First-principles data

Compound, Space group, Case, Theory, Remark, Result
NbReS2Se2, P-6m2, +3% equibiaxial strain in (0001), r2SCAN+D3(BJ), -, strain perpendicular to the (0001) plane -0.523 %
CP2W3, R32, -, PET-OMat-S (machine-learned potential), -, bulk elastic modulus 266 GPa
tungsten ruthenium oxide WRu3O8, R-3, -, LAK, -, calculated bandgap 0.00 eV
La-Y-Os-Mg compound LaYOsMg, F-43m, -, PET-MAD-S 1.6 (machine-learned potential), -, mean atomic volume 23.5 Å^3/atom
Fe-Ru compound FeRu, P4/mmm, "+1% [100] uniaxial strain, lateral dimensions fixed", DFT (PBE), doubtful, density of states N(E) averaged over approximately EF ± 0.2 eV 1.443 states/eV per atom; mean Fermi speed 4.213 10⁵ m/s; strain energy per atom 1.971 meV atom⁻¹; axial stress under uniaxial loading (tensile positive) 4.139 GPa
Ir-Ni-Sn compound IrNi3Sn4, R3m, -, r2SCAN meta-GGA, -, density of states N(E) averaged over approximately EF ± 0.2 eV 0.427 states/eV per atom
FeB-type titanium monosilicide, -, -, MACE-MPA-0 (machine-learned potential), -, mean atomic volume 14.7 Å^3/atom
W4Ti, R-3m, -, PET-OMAD-S (machine-learned potential), without LO-TO splitting, ω_max(Γ) 277 1/cm
S3SeSnTi, P3m1, -, PW91, doubtful: it includes the strain energy of another functional's geometry, formation enthalpy -0.69 eV per atom
strontium nickel arsenide SrNi3As, P4/nmm, -, DFT (PBE), -, largest single-site spin moment (m_max) 0.000 Bohr magnetons
InGa2P3, Cmc21, -, HSE06@PBE, -, calculated minimum direct band gap 1.796 eV
Ir-Co compound IrCo7, P-6m2, -, DFT (PBEsol), -, magnetization M 1.48 μB/atom